First-principles data

| Crystal | Case | Functional | Remark | Result |
|---|---|---|---|---|
| Cl-covered Si(001)-2×1 | reaction SiH4(g) + Cl* → H* + SiH3Cl(g) (exchange with a surface group; the two bonds swap partners) at a surface Ge atom next to Si, 2.36 nm² cell | transition-state theory on r2SCAN+rVV10 | not checked against measurements; other bonds change too | log10 of the gas-surface reaction rate in s⁻¹ per free site at a reactant gas pressure of 1 Torr and 400 °C -6.8; log10 of the gas-surface reaction rate in s⁻¹ per free site at a reactant gas pressure of 1 Torr and 600 °C -4.6; log10 of the gas-surface reaction rate in s⁻¹ per free site at a reactant gas pressure of 1 Torr and 800 °C -3.1; log10 of the gas-surface reaction rate in s⁻¹ per free site at a reactant gas pressure of 1 Torr and 1000 °C -2.0 |
| clean silicon (001) surface with a 2×1 reconstruction | reaction SiH2Cl2(g) → SiHCl2* + H* (dissociative adsorption) at facing atoms of two dimer rows (bare Si and bare Si), 2.36 nm² simulation cell | transition-state theory on rev-vdW-DF2//r2SCAN+rVV10 | r2SCAN+rVV10 missed its lab check on barriers; a state with two lone dangling bonds may have a lower, spin-polarized form | log10 of the gas-surface reaction rate in s⁻¹ per free site at a reactant gas pressure of 1 Torr and 400 °C 2.7; log10 of the gas-surface reaction rate in s⁻¹ per free site at a reactant gas pressure of 1 Torr and 600 °C 2.3; log10 of the gas-surface reaction rate in s⁻¹ per free site at a reactant gas pressure of 1 Torr and 800 °C 2.2; log10 of the gas-surface reaction rate in s⁻¹ per free site at a reactant gas pressure of 1 Torr and 1000 °C 2.1; log10 k (s⁻¹) for barrier crossing from the adsorbed state, 400 °C 11.5; log10 k (s⁻¹) for barrier crossing from the adsorbed state, 600 °C 11.6 |
| otherwise H-capped GaN(0001) (in-plane strain ε = +1.5%) | reaction NH3(g) + CH3* → NH2* + CH4(g) (exchange with a surface group; the molecule's H atom bonds to the surface group's C atom, and the rest of the molecule stays on the surface) at a surface Ga atom, θ(H) = 3/4, H adsorbed on a neighbouring Ga atom, in-plane cell area 1.08 nm² | transition-state theory on r2SCAN+rVV10 | not checked against measurements | log10 of the gas-surface reaction rate in s⁻¹ per free site at a reactant gas pressure of 1 Torr and 700 °C 4.3; log10 of the gas-surface reaction rate in s⁻¹ per free site at a reactant gas pressure of 1 Torr and 900 °C 3.9; log10 of the gas-surface reaction rate in s⁻¹ per free site at a reactant gas pressure of 1 Torr and 1100 °C 3.7; log10 k (s⁻¹) for barrier crossing from the adsorbed state, 700 °C 6.0; log10 k (s⁻¹) for barrier crossing from the adsorbed state, 900 °C 7.2; log10 k (s⁻¹) for barrier crossing from the adsorbed state, 1100 °C 8.1 |
| AlN(0001)-2×2, N adatom structure, H-covered | reaction Al(CH3)3(g) + H* → Al(CH3)2* + CH4(g) (exchange with a surface group; the molecule's C atom bonds to the surface group's H atom, and the rest of the molecule stays on the surface) at a surface N adatom, 1.00 nm² simulation cell | transition-state theory on HSE06-D3(BJ)//r2SCAN+rVV10 | not checked against measurements | log10 of the gas-surface reaction rate in s⁻¹ per free site at a reactant gas pressure of 1 Torr and 1100 °C 1.2; log10 of the gas-surface reaction rate in s⁻¹ per free site at a reactant gas pressure of 1 Torr and 1350 °C 1.1; log10 of the gas-surface reaction rate in s⁻¹ per free site at a reactant gas pressure of 1 Torr and 1600 °C 1.0; log10 k<sub>int</sub> (k<sub>int</sub> in s⁻¹, from an intermediate) at 1100 °C 7.3; log10 k<sub>int</sub> (k<sub>int</sub> in s⁻¹, from an intermediate) at 1350 °C 8.1; log10 k<sub>int</sub> (k<sub>int</sub> in s⁻¹, from an intermediate) at 1600 °C 8.8 |
| β-Si<sub>3</sub>N<sub>4</sub>(0001) with mixed NH<sub>2</sub> (6.0 per nm²) and NH (6.0 per nm²) termination | reaction N-Hf(NEtMe)3* + NH3 → N-Hf(NH2)(NEtMe)2* + HNEtMe (co-reactant's ligand exchange; following N-H* + Hf(NEtMe)4 → N-Hf(NEtMe)3* + HNEtMe; the grafted Hf is bonded to one NH and one NH2 of the surface), 1.50 nm² simulation cell | transition-state theory on HSE06-D3(BJ)//r2SCAN+rVV10 | r2SCAN+rVV10 missed its lab check on barriers | log10 of the gas-surface reaction rate in s⁻¹ per free site at a reactant gas pressure of 1 Torr and 100 °C -1.1; log10 of the gas-surface reaction rate in s⁻¹ per free site at a reactant gas pressure of 1 Torr and 200 °C -0.3; log10 of the gas-surface reaction rate in s⁻¹ per free site at a reactant gas pressure of 1 Torr and 300 °C 0.2; log10 of the gas-surface reaction rate in s⁻¹ per free site at a reactant gas pressure of 1 Torr and 400 °C 0.5; log10 k (s⁻¹) for barrier crossing from the adsorbed state, 100 °C 1.2; log10 k (s⁻¹) for barrier crossing from the adsorbed state, 200 °C 3.7 |
| OH-terminated SiO<sub>2</sub>(101) (α-cristobalite, single silanols, 4.9 OH nm⁻²) | etch step (*O)SiF3 + CF2(g) → SiF3-CF2-*O (CF2 inserting into the Si-O back bond; once the site has reacted with 2 HF), lateral cell size: 1.63 nm² | transition-state theory on HSE06-D3(BJ)//r2SCAN+rVV10 | r2SCAN+rVV10 missed its lab check on barriers | log₁₀[r(1 Torr, 25 °C)/s⁻¹] for reaction from the gas phase (r per free site) -10.2; log₁₀[r(1 Torr, 250 °C)/s⁻¹] for reaction from the gas phase (r per free site) -5.9; log₁₀[r(1 Torr, 600 °C)/s⁻¹] for reaction from the gas phase (r per free site) -3.4; log₁₀ of the surface reaction rate constant k (s⁻¹) from the adsorbed state at 25 °C -3.7; log₁₀ of the surface reaction rate constant k (s⁻¹) from the adsorbed state at 250 °C 2.5; log₁₀ of the surface reaction rate constant k (s⁻¹) from the adsorbed state at 600 °C 5.8 |
| H-covered 4H-SiC(0001) with one adatom bound to each topmost Si | etch step (*C)3SiH + HCl(g) → (*C)3SiCl + H2(g) (HCl replacing H), lateral cell size: 0.98 nm² | transition-state theory on HSE06-D3(BJ)//r2SCAN+rVV10 with a ωB97M-V cluster correction | r2SCAN+rVV10 missed its lab check on barriers; on the hexagonally stacked one of this polytype's two terraces | log₁₀[r(1 Torr, 25 °C)/s⁻¹] for reaction from the gas phase (r per free site) -26.2; log₁₀[r(1 Torr, 250 °C)/s⁻¹] for reaction from the gas phase (r per free site) -13.7; log₁₀[r(1 Torr, 600 °C)/s⁻¹] for reaction from the gas phase (r per free site) -7.0; log₁₀ of the surface reaction rate constant k (s⁻¹) from the adsorbed state at 25 °C -19.5 |
| dimerized Ge(100)-(2×1) with one terminal Ge-H bond per dimer atom | etch step (*Ge)2(*GeH)GeF + HCl(g) → (*Ge)2GeClF + *GeH2 (HCl breaking the Ge-Ge dimer bond), lateral cell size: 1.28 nm² | transition-state theory on HSE06-D3(BJ)//r2SCAN+rVV10 with a ωB97M-V cluster correction | r2SCAN+rVV10 missed its lab check on barriers | log₁₀[r(1 Torr, 25 °C)/s⁻¹] for reaction from the gas phase (r per free site) -18.9; log₁₀[r(1 Torr, 250 °C)/s⁻¹] for reaction from the gas phase (r per free site) -9.3; log₁₀[r(1 Torr, 600 °C)/s⁻¹] for reaction from the gas phase (r per free site) -4.0; log₁₀ of the surface reaction rate constant k (s⁻¹) from the adsorbed state at 25 °C -14.6; log₁₀ of the surface reaction rate constant k (s⁻¹) from the adsorbed state at 250 °C -2.9; log₁₀ of the surface reaction rate constant k (s⁻¹) from the adsorbed state at 600 °C 3.3 |
| fluorinated wurtzite ZnO(10-10) with 11.9 F/nm² | ligand transfer F* + SiHCl(CH3)2 → H* + SiFCl(CH3)2, which hands H to a top Zn atom (originally bonded to 4 F and 1 O), in-plane supercell area: 1.34 nm2 | transition-state theory on rev-vdW-DF2//r2SCAN+rVV10 | r2SCAN+rVV10 missed its lab check on barriers; other bonds change too; the surface is metastable, as it has a lower form | log10 of the rate of passing over the activation barrier in s⁻¹ per available site, gas reactant at 1 Torr, 150 °C -1.9; log10 of the rate of passing over the activation barrier in s⁻¹ per available site, gas reactant at 1 Torr, 250 °C -1.4; log10 of the rate of passing over the activation barrier in s⁻¹ per available site, gas reactant at 1 Torr, 350 °C -1.1; log10 k (k in s⁻¹) at 150 °C, starting from the adsorbed state 5.7; log10 k (k in s⁻¹) at 250 °C, starting from the adsorbed state 7.0; log10 k (k in s⁻¹) at 350 °C, starting from the adsorbed state 7.9 |
| GaAs (001) (clean, c(4x4) alpha phase) | reaction Al(CH3)3(g) → Al(CH3)2* + CH3* (dissociative adsorption; Al(CH3)2 goes to the As atom and CH3 to the Ga atom) at the two atoms of one dimer (bare Ga and bare As), mid-block dimer, 1.28 nm² periodic cell | transition-state theory on rev-vdW-DF2//r2SCAN+rVV10 | r2SCAN+rVV10 missed its lab check on barriers | log10 of the gas-surface reaction rate in s⁻¹ per free site at a reactant gas pressure of 1 Torr and 400 °C 3.7; log10 of the gas-surface reaction rate in s⁻¹ per free site at a reactant gas pressure of 1 Torr and 550 °C 3.0; log10 of the gas-surface reaction rate in s⁻¹ per free site at a reactant gas pressure of 1 Torr and 700 °C 2.5 |
| Cl-terminated m-HfO<sub>2</sub>(-111) (9.2 Cl nm⁻²) | ligand transfer Cl* + Hacac → acac* + HCl, which hands acac to a top Hf atom (originally bonded to 4 O and 3 Cl), in-plane supercell area: 1.31 nm2 | transition-state theory on RPBE//r2SCAN+rVV10 | r2SCAN+rVV10 missed its lab check on barriers; a higher saddle may lie on the way; a lower path may exist; includes the strain of a crowded layer | log10 of the rate of passing over the activation barrier in s⁻¹ per available site, gas reactant at 1 Torr, 150 °C -22.3; log10 of the rate of passing over the activation barrier in s⁻¹ per available site, gas reactant at 1 Torr, 250 °C -18.0; log10 of the rate of passing over the activation barrier in s⁻¹ per available site, gas reactant at 1 Torr, 350 °C -15.1 |
| (2×1) phase of H-covered Ge(001) | reaction SiCl2(g) + H* → SiHCl2* (insertion in a surface bond) at a surface Sn atom next to Ge, 2.56 nm² simulation cell | transition-state theory on ωB97M-V//r2SCAN+rVV10 | not checked against measurements | log10 of the gas-surface reaction rate in s⁻¹ per free site at a reactant gas pressure of 1 Torr and 300 °C 0.5; log10 of the gas-surface reaction rate in s⁻¹ per free site at a reactant gas pressure of 1 Torr and 400 °C 0.7; log10 of the gas-surface reaction rate in s⁻¹ per free site at a reactant gas pressure of 1 Torr and 500 °C 0.8; log10 k (s⁻¹) for barrier crossing from the adsorbed state, 300 °C 7.0; log10 k (s⁻¹) for barrier crossing from the adsorbed state, 400 °C 7.9; log10 k (s⁻¹) for barrier crossing from the adsorbed state, 500 °C 8.5 |